Simulation summary

compound, functional, remark, result
Nb3Ir on 6H-SiC(000-1), r2SCAN, -, interface energy 1.63 J/m²
CrB/ZnTe(001) metal-semiconductor junction, r2SCAN with HSE06 band edges, this method failed its lab check, electron barrier 1.58 eV; hole barrier 0.38 eV
RhPb2/GaSb(110) metal-semiconductor junction, r2SCAN with HSE06 band edges, this method failed its lab check, electron barrier 0.34 eV; hole barrier 0.19 eV
P63/mmc Pt2B(0001) on P63/mmc CuAlO2(11-20), r2SCAN+rVV10, this method failed a lab check: work of separation, work of separation 1.48 J/m²
TiS2(0001)/BeP2(11-1) junction, r2SCAN+rVV10 with HSE06 band edges, -, valence offset (film less substrate) 0.70 eV; conduction offset (film less substrate) -0.23 eV
Cu(111)/TaN-terminated TaN(10−11) (tungsten carbide type) stack, r2SCAN+rVV10, -, work of separation 2.69 J/m²; work of adhesion (at most twice the metal's surface energy) 2.69 J/m²; contact angle 63 degrees; spacing 2.07 Å
Cu(100)/Ni2B(211), r2SCAN+rVV10, -, work of separation 3.59 J/m²; shortest distance across 2.06 Å; contact potential -0.67 eV
P63/mmc Cr2AlC(0001) on P63/m Si3N4(0001), r2SCAN+rVV10, -, shortest distance across 2.04 Å; interface dipole -0.29 eV
crystalline Ti3Zn gate electrode on ZrO2, r2SCAN, a learned potential made the glass; this method failed its lab check, effective work function 3.674 eV
Cr/Ga2AsP(001) metal-semiconductor junction, r2SCAN with HSE06 band edges, this method failed a lab check: a barrier's change between two contacts on one III–V crystal; this method failed a lab check: a barrier's change between two nitrides or other such compounds on Si or Ge, electron barrier 1.12 eV; hole barrier 0.69 eV
CuZn(110)/HfO2(101) (tetragonal zirconia type) stack, r2SCAN+rVV10, this method failed a lab check: a work of adhesion's change between two substrates, work of separation 0.73 J/m²; work of adhesion (at most twice the metal's surface energy) 0.73 J/m²; contact angle 123 degrees
rhombohedral Al2O3(01-12)/ZnPdF6(01-12) junction, r2SCAN+rVV10 with HSE06 band edges, -, valence offset (film less substrate) 0.84 eV; conduction offset (film less substrate) 5.13 eV
amorphous SiO2/largely crystalline HfO2 with an oxide layer whose cations are 75% Sc and 25% Zr, r2SCAN with HSE06's opening, a learned potential made the glass, calculated slab gap 5.068 eV
CaZn2As2(0001)/monoclinic HfZrO4(001) [ferroelectric hafnia (100)] junction, r2SCAN+rVV10 with HSE06 band edges, -, valence offset (film less substrate) 4.40 eV; conduction offset (film less substrate) -0.10 eV
Pd(111)/rhombohedral MoB2-type MoB2(10−14) stack, r2SCAN+rVV10, this method failed its lab check, work of separation 3.82 J/m²; work of adhesion (at most twice the metal's surface energy) 3.78 J/m²; contact angle 0 degrees
SnF3(100)/PbSe(100) junction, r2SCAN+rVV10 with HSE06 band edges, -, valence offset (film less substrate) -3.44 eV